Computed values

one H2O molecule on free-standing monolayer h-BN with a triangular nine-atom hole (six B and three N) whose 9 rim atoms each carry one H (in its well within the opening) was studied in r²SCAN+rVV10, where its shortest distance from the molecule's H to the sheet's H equals 2.03 Å, its longest O-H bond length in the molecule equals 0.976 Å, its average in-plane displacement of the opening's nearest atoms away from the guest equals 0.01 angstrom, its largest sheet-atom displacement equals 0.21 angstrom and its magnetic moment from the integrated net spin density equals 0.00 Bohr magnetons. Within r²SCAN with semicore states, an O atom (bonded to 1 In and 2 Ga at 1.89 to 2.19 Å) in low-density amorphous structure of InGaZnO4 at 5.24 grams per cubic centimetre (quenched sample no. 4, free of defects) (remark: such values missed their lab check; a learned potential made the glass) is found to have a ¹⁷O QCC (C_Q) of 5.38 MHz. A Ga atom (bonded to 4 O; 3.53 Å from the defect) at an O vacancy holding one H (charge -1; as H on metal; the missing O was bonded to 1 In and 3 Zn; nearest metals Ga at 1.5 Å, In at 1.8 Å, Zn at 2.5 Å, Zn at 2.6 Å and Zn at 3.3 Å) in amorphous In-Ga-Zn oxide (In:Ga:Zn = 1:1:4) was studied in LAK on r²SCAN geometries (remark: such values missed their lab check; a learned potential made the glass; metals trap two of the electrons, and in HSE06 such forms are almost never as stable as charge +1), where its NQCC C_Q for Ga-71 equals -13.1 MHz. The reaction Si-H + H2O → Si-OH + H2 of one molecule with one Si-H bond in hydrogenated amorphous silicon (a-Si:H) containing 10% hydrogen (H12Si108 supercell) (at one 1.5 Å bond picked for a low product, with the attacked Si bonded to 1 H and 3 Si, and the leaving H to 1 Si) was studied in rev-vdW-DF2 on r²SCAN+rVV10 geometries (remark: not checked against measurements; a learned potential made the glass; some cells of the glass have a lower form), where its reactant complex energy with respect to the isolated molecule and the empty glass equals -0.13 eV. Within RPBE ΔSCF on r²SCAN+rVV10 geometries, an F atom (bonded to Ti of the surface) of reacted WF6 (split into F4W (on Si and Ti), F (on Si and Ti) and F (on Ti)) on pristine C54 TiSi2(001) (at a coverage of 0.64/nm²) (remark: its lab check passed, but had no case like this; the thin slab distorts; the surface is metastable, as it has a lower form; other products may be lower) is found to have an E_B(F 1s) (E_F = 0, calibrated to one experimental line) of 683.65 eV. A Zn atom (bonded to 4 O; 3.31 Å from the defect) at interstitial H (charge -1; as H on metal; nearest metals Zn at 1.7 Å, Zn at 1.8 Å, Ga at 2.5 Å, Zn at 3.1 Å and Ga at 3.3 Å) in amorphous Ga-Zn-O with Ga:Zn = 1:1 was studied in r²SCAN (remark: not checked against measurements; a learned potential made the glass; usually not the lowest form at this charge; without the cell's charged background, about 0.2 eV higher per unit of positive charge; with the core hole its sign may differ), where its Zn 1s XPS binding energy shift (initial-state approximation) referenced to the mean of all Zn sites in the defect-free film equals 0.05 eV and its initial-state contribution to the Zn 1s binding energy shift, referenced to the same atom with no defect present equals -0.14 eV. The reaction Ru(dmbd)(CO)3 → Ru(dmbd)(CO)2* + CO* (Ru(dmbd)(CO)3 = tricarbonyl(2,3-dimethylbutadiene)ruthenium) at a full inhibitor layer of 3-hexyne (bound by hexyne → C6H9* + ½ H2; 2.8 per nm²) on bare TiN(100) (1.78 nm² cell) was studied in optB88-vdW//r²SCAN+rVV10 (remark: not checked against measurements; its electronic state is in doubt), where its reaction energy with the products still adsorbed, referenced to the separated reactants equals 0.51 eV. A W atom (in Cl4W; bonded to 4 Cl, and to N of the surface) of the adsorbed product of the step N-H* + WCl5 → N-WCl4* + HCl on β-Si3N4(0001) (6.0 NH2/nm², 6.0 NH/nm²) (at a coverage of 0.67/nm²) was studied in r²SCAN on r²SCAN+rVV10 geometries (remark: the product may have lower forms), where its net Bader charge of the tungsten atom in the ground state equals 2.21 e, its Bader charge of W with the core hole (hole charge included) equals 1.99 e, its m_spin at the W site (ground state) equals 0.84 Bohr magnetons, its W atomic spin moment (core-hole state) equals 0.75 Bohr magnetons and its increase in the adsorbate's Bader electron population with the core hole (an overestimate of the charge transfer) equals 0.50. gaseous InCl3(PMe3)⁺ (doublet, in loosely held pieces, cation of: trichloro(trimethylphosphine)indium) was studied in ωB97X-D3(BJ), where its zero-point vibrational energy equals 3.200 eV. Within r²SCAN+rVV10, the etch step (*Ge)2GeF2 + H2O(g) → (*Ge)GeF2(OH) + *GeH (H2O breaking the Ge-Ge back bond; once the site has reacted with 1 HF) on Ge(100)-(2×1), with one H on each dimer atom (1.28 nm² cell) (remark: its k-points omit Γ, so the gap may be too wide) is found to have a calculated E_gap (thin slab, incl. surface states, before reaction) of 1.46 eV, a calculated thin-slab bandgap (transition state, surface states included) of 1.33 eV and a calculated bandgap of the thin slab with surface states in the adsorbed-product configuration of 1.49 eV. A Se atom (bonded to 2 H, and to Ru of the surface) of intact adsorbed H2Se on Ru(0001)-(2×2) with 0.25 ML of O in hcp sites (at a coverage of 0.99/nm²) was studied in r²SCAN+rVV10 (remark: at best metastable, as a reacted form is lower), where its interatomic distance between bonded Se and H atoms equals 1.48 angstrom, its distance from adsorbate Se to the bonded surface Ru atom equals 2.52 angstrom and its height along the surface normal, measured from the adsorbate-free slab's topmost heavy atom equals 1.3 angstrom. O atoms dispersed at random in the lattice interstices of niobium trialuminide (I4/mmm) (D0₂₂-type, defect-to-lattice-site ratio 6.2:100) was studied in PBEsol, where its shortest O–O distance equals 2.47 angstrom, its minimum interatomic distance r_min for O-Nb pairs equals 2.13 angstrom, its minimum interatomic distance r_min for O-Al pairs equals 1.79 angstrom, its shortest Nb–Nb distance equals 3.77 angstrom, its minimum interatomic distance r_min for Nb-Al pairs equals 2.62 angstrom and its shortest Al–Al distance equals 2.57 angstrom.